Formula	System	Theory	Remark	Segregation energy from layer 9 to the surface layer, negative if favorable [eV]
H-covered Ge(001)-2×1	neutral Te atom on Ge's site, in-plane supercell area 1.28 nm²	RPBE//r²SCAN+rVV10	r2SCAN+rVV10 missed its lab check; includes a rearrangement of the surface; other bonds change too	-0.92